{"compound": "Mg3Zn2CdS3Se3", "space_group": "P31m, #157", "method": "SevenNet-l3i5+D3(BJ) (machine-learned potential)", "heat of formation [eV per atom]": -1.0}
{"compound": "ScAl4InN6", "space_group": "Cm, #8", "method": "PET-OMAD-S (machine-learned potential)", "heat of formation [eV per atom]": -1.1}
{"compound": "HfWV2O8", "space_group": "Pmmm, #47", "method": "r2SCAN+rVV10", "remark": "doubtful: it includes the strain energy of another functional's geometry", "heat of formation [eV per atom]": -2.8}
{"compound": "Fe3Co2", "space_group": "Fmmm, #69", "method": "PET-OMat-S (machine-learned potential)", "heat of formation [eV per atom]": 0.0}
{"compound": "Ti2MoWSi8", "space_group": "C222, #21", "method": "optB88-vdW", "heat of formation [eV per atom]": -0.3}
{"compound": "W2MoN3", "space_group": "P-62m", "method": "PET-MAD-S 1.6 (machine-learned potential)", "heat of formation [eV per atom]": -0.3}
{"compound": "InGaSe2", "space_group": "Pmn21, #31", "method": "PBE+D3", "remark": "doubtful: it includes the strain energy of another functional's geometry", "heat of formation [eV per atom]": -0.6}
{"compound": "W2MoSi6", "space_group": "Immm, #71", "method": "DFT-PBE", "heat of formation [eV per atom]": -0.4}
{"compound": "FeRhGe", "space_group": "P-62m, #189", "method": "SevenNet-l3i5 (machine-learned potential)", "heat of formation [eV per atom]": -0.3}
{"compound": "HfSnO4", "space_group": "Cmmm, #65", "method": "DFT-PBEsol", "remark": "doubtful: it includes the strain energy of another functional's geometry", "heat of formation [eV per atom]": -2.7}
{"compound": "Y2HfSiO7", "space_group": "Cm, #8", "method": "DFT-PBEsol", "heat of formation [eV per atom]": -3.4}
{"compound": "Hg2AsI", "space_group": "R3m, #160", "system": "sheet, 1-layer", "method": "r2SCAN+D4", "heat of formation [eV per atom]": -0.1}
{"compound": "KPb2", "space_group": "Fd-3m", "method": "DFT (r2SCAN)", "heat of formation [eV per atom]": -0.2}
{"compound": "Cs4Tl3InI8", "space_group": "P-3m1", "method": "DFT-PBE", "heat of formation [eV per atom]": -1.2}
{"compound": "GaFe3O6", "space_group": "R3, #146", "method": "SCAN", "remark": "doubtful: it includes the strain energy of another functional's geometry", "heat of formation [eV per atom]": -1.6}
{"compound": "Bi4SeS3I4", "space_group": "Pm, #6", "method": "DFT (r2SCAN)", "heat of formation [eV per atom]": -0.6}